First-principles data

At the r2SCAN+rVV10 level, rhombohedral La2SnSb (R-3m) shows an average surface energy of the equilibrium crystal shape of 0.66 J/m^2, an area fraction of the dominant facet family in the Wulff shape of 77 %, a degree of flatness of the equilibrium particle shape of 1, a particle elongation (Gibbs–Wulff construction) of 1.14, a particle sphericity from the Wulff construction of 0.87 and a nanoparticle formation energy (size 5 nm) of -0.895 eV per atom.

According to r²SCAN, chalcopyrite silver aluminum telluride has a high-frequency dielectric constant ε_∞ (r2SCAN) of 7.61.

According to r2SCAN+U+rVV10, the (100) face of cryolite-type Na3CuF6 has a surface energy of 0.7 J/m^2.

At the r2SCAN+rVV10 level, the (10-2) face of monoclinic LaGeSe3 (P21/c) shows a surface energy of 0.5 J/m^2.

At the HSE level, monoclinic AuInI4 (C2/c) shows a theoretical direct gap E_g^dir of 2.83 eV and a theoretical E_g (with SOC) of 2.61 eV.

At the r²SCAN level, cubic Mg2Pt (Fd-3m) shows a total magnetic moment per atom of 0.0 μB/atom.

According to GGA-PBEsol, monoclinic Ba7PbW16O48 (C2/m) has a heat of formation of -2.4 eV per atom.

According to G0W0 with the Bethe-Salpeter equation (from r2SCAN), Mg(CH5N3)6(BH4)2 (R-3) has a lowest direct exciton energy (G0W0+BSE) of 6.59 eV and a theoretical binding energy of the exciton associated with the optical gap of 1.25 eV.